DFT results

Al1 Au2 Ni1 (P4mm) by DFT (r2SCAN) → spectral reflectance R(λ) at 450 nm 50 %, spectral reflectance R(λ) at 550 nm 59 %, spectral reflectance R(λ) at 633 nm 66 %, spectral reflectance R(λ) at 650 nm 68 %
Ca2 Cu1 Mg1 (Cmcm) by DFT (r2SCAN) → spectral reflectance R(λ) at 450 nm 60 %, spectral reflectance R(λ) at 550 nm 65 %, spectral reflectance R(λ) at 633 nm 66 %, spectral reflectance R(λ) at 650 nm 66 %
Y2Rh3Au (R-3m) by DFT (r2SCAN) → spectral reflectance R(λ) at 450 nm 58 %, spectral reflectance R(λ) at 550 nm 63 %, spectral reflectance R(λ) at 633 nm 60 %, spectral reflectance R(λ) at 650 nm 60 %
YCu4Ge2 (P42/mnm) by DFT (r2SCAN) → spectral reflectance R(λ) at 450 nm 48 %, spectral reflectance R(λ) at 550 nm 52 %, spectral reflectance R(λ) at 633 nm 51 %, spectral reflectance R(λ) at 650 nm 52 %
Ag1 Au1 Nb1 (P4/nmm) by DFT (r2SCAN) → spectral reflectance R(λ) at 450 nm 59 %, spectral reflectance R(λ) at 550 nm 64 %, spectral reflectance R(λ) at 633 nm 65 %, spectral reflectance R(λ) at 650 nm 64 %
CaYCuSi3 (Fmmm) by DFT (r2SCAN) → spectral reflectance R(λ) at 450 nm 40 %, spectral reflectance R(λ) at 550 nm 50 %, spectral reflectance R(λ) at 633 nm 45 %, spectral reflectance R(λ) at 650 nm 45 %
Ir2 Rh1 Zr4 (R3̄m) by DFT (r2SCAN) → spectral reflectance R(λ) at 450 nm 41 %, spectral reflectance R(λ) at 550 nm 45 %, spectral reflectance R(λ) at 633 nm 52 %, spectral reflectance R(λ) at 650 nm 53 %
Al3 Ca3 Ge2 Mg1 (P6̄2m) by DFT (r2SCAN) → spectral reflectance R(λ) at 450 nm 57 %, spectral reflectance R(λ) at 550 nm 63 %, spectral reflectance R(λ) at 633 nm 59 %, spectral reflectance R(λ) at 650 nm 58 %
Bi2 In1 Mg2 (P4/mbm) by r2SCAN+rVV10 → spectral reflectance R(λ) at 450 nm 69 %, spectral reflectance R(λ) at 550 nm 71 %, spectral reflectance R(λ) at 633 nm 67 %, spectral reflectance R(λ) at 650 nm 66 %
Nb5AlP2 (I4/mcm) by DFT (r2SCAN) → spectral reflectance R(λ) at 450 nm 49 %, spectral reflectance R(λ) at 550 nm 54 %, spectral reflectance R(λ) at 633 nm 57 %, spectral reflectance R(λ) at 650 nm 57 %
Hf2 Pd3 Sc1 (Imma) by DFT (r2SCAN) → spectral reflectance R(λ) at 450 nm 27 %, spectral reflectance R(λ) at 550 nm 44 %, spectral reflectance R(λ) at 633 nm 56 %, spectral reflectance R(λ) at 650 nm 58 %
Ag1 Cu1 Sr2 (Amm2) by DFT (r2SCAN) → spectral reflectance R(λ) at 450 nm 54 %, spectral reflectance R(λ) at 550 nm 62 %, spectral reflectance R(λ) at 633 nm 66 %, spectral reflectance R(λ) at 650 nm 65 %
CePtAl (Pnma) by DFT (r2SCAN) → spectral reflectance R(λ) at 450 nm 50 %, spectral reflectance R(λ) at 550 nm 52 %, spectral reflectance R(λ) at 633 nm 55 %, spectral reflectance R(λ) at 650 nm 55 %
Ba1 Ga1 Ni2 (R3̄m) by DFT (r2SCAN) → spectral reflectance R(λ) at 450 nm 51 %, spectral reflectance R(λ) at 550 nm 48 %, spectral reflectance R(λ) at 633 nm 50 %, spectral reflectance R(λ) at 650 nm 50 %
Fe1 Rh1 Ru1 Si1 (F4̄3m) by DFT (r2SCAN) → spectral reflectance R(λ) at 450 nm 57 %, spectral reflectance R(λ) at 550 nm 54 %, spectral reflectance R(λ) at 633 nm 52 %, spectral reflectance R(λ) at 650 nm 51 %
Cu1 Ho1 Si1 (P6₃/mmc) by DFT (r2SCAN) → spectral reflectance R(λ) at 450 nm 31 %, spectral reflectance R(λ) at 550 nm 52 %, spectral reflectance R(λ) at 633 nm 63 %, spectral reflectance R(λ) at 650 nm 62 %
Ca2 Ga1 Si1 (P2₁/m) by DFT (r2SCAN) → spectral reflectance R(λ) at 450 nm 41 %, spectral reflectance R(λ) at 550 nm 46 %, spectral reflectance R(λ) at 633 nm 44 %, spectral reflectance R(λ) at 650 nm 44 %
Ca2 P4 Pd3 (I4/mmm) by DFT (r2SCAN) → spectral reflectance R(λ) at 450 nm 42 %, spectral reflectance R(λ) at 550 nm 57 %, spectral reflectance R(λ) at 633 nm 62 %, spectral reflectance R(λ) at 650 nm 63 %
Ti2GaB2 (Cmmm) by DFT (r2SCAN) → spectral reflectance R(λ) at 450 nm 46 %, spectral reflectance R(λ) at 550 nm 46 %, spectral reflectance R(λ) at 633 nm 49 %, spectral reflectance R(λ) at 650 nm 49 %
Ni1 Pd3 (Pm3̄m) by DFT (r2SCAN) → spectral reflectance R(λ) at 450 nm 63 %, spectral reflectance R(λ) at 550 nm 71 %, spectral reflectance R(λ) at 633 nm 75 %, spectral reflectance R(λ) at 650 nm 75 %
Ag3 Ca4 Sn1 (R3̄m) by DFT (r2SCAN) → spectral reflectance R(λ) at 450 nm 37 %, spectral reflectance R(λ) at 550 nm 55 %, spectral reflectance R(λ) at 633 nm 66 %, spectral reflectance R(λ) at 650 nm 69 %
Al4 Ca3 Pd4 (Immm) by DFT (r2SCAN) → spectral reflectance R(λ) at 450 nm 48 %, spectral reflectance R(λ) at 550 nm 60 %, spectral reflectance R(λ) at 633 nm 62 %, spectral reflectance R(λ) at 650 nm 63 %
Ge1 Zr2 (I4/mmm) by DFT (r2SCAN) → spectral reflectance R(λ) at 450 nm 48 %, spectral reflectance R(λ) at 550 nm 52 %, spectral reflectance R(λ) at 633 nm 56 %, spectral reflectance R(λ) at 650 nm 56 %
In3 La2 Si2 (C2/m) by DFT (r2SCAN) → spectral reflectance R(λ) at 450 nm 55 %, spectral reflectance R(λ) at 550 nm 58 %, spectral reflectance R(λ) at 633 nm 60 %, spectral reflectance R(λ) at 650 nm 61 %
Cu1 Ru1 Ti2 (P4/mmm) by DFT (r2SCAN) → spectral reflectance R(λ) at 450 nm 49 %, spectral reflectance R(λ) at 550 nm 53 %, spectral reflectance R(λ) at 633 nm 51 %, spectral reflectance R(λ) at 650 nm 51 %
Mn1 O6 Sc1 Sr2 (Fm3̄m) by r2SCAN+U → spectral reflectance R(λ) at 450 nm 15 %, spectral reflectance R(λ) at 550 nm 11 %, spectral reflectance R(λ) at 633 nm 9 %, spectral reflectance R(λ) at 650 nm 9 %
La1 Mg1 Zn1 (Pmma) by DFT (r2SCAN) → spectral reflectance R(λ) at 450 nm 63 %, spectral reflectance R(λ) at 550 nm 69 %, spectral reflectance R(λ) at 633 nm 70 %, spectral reflectance R(λ) at 650 nm 70 %
Hf3TaSb (C2/m) by DFT (r2SCAN) → spectral reflectance R(λ) at 450 nm 53 %, spectral reflectance R(λ) at 550 nm 53 %, spectral reflectance R(λ) at 633 nm 56 %, spectral reflectance R(λ) at 650 nm 56 %
Nb4 Ru5 Zn1 (P4/mmm) by DFT (r2SCAN) → spectral reflectance R(λ) at 450 nm 60 %, spectral reflectance R(λ) at 550 nm 57 %, spectral reflectance R(λ) at 633 nm 56 %, spectral reflectance R(λ) at 650 nm 56 %
Ca2Cu3Si (R-3m) by DFT (r2SCAN) → spectral reflectance R(λ) at 450 nm 53 %, spectral reflectance R(λ) at 550 nm 71 %, spectral reflectance R(λ) at 633 nm 74 %, spectral reflectance R(λ) at 650 nm 73 %
Y6IrCu5 (Cmmm) by DFT (r2SCAN) → spectral reflectance R(λ) at 450 nm 35 %, spectral reflectance R(λ) at 550 nm 39 %, spectral reflectance R(λ) at 633 nm 47 %, spectral reflectance R(λ) at 650 nm 49 %
La3Ni7Ru2 (R-3m) by DFT (r2SCAN) → spectral reflectance R(λ) at 450 nm 59 %, spectral reflectance R(λ) at 550 nm 60 %, spectral reflectance R(λ) at 633 nm 61 %, spectral reflectance R(λ) at 650 nm 61 %